First-principles data

## SnZrHf (P4/nmm)
r2SCAN+SOC results
average DOS within approximately ±0.2 eV of the Fermi level: 0.700 states/eV per atom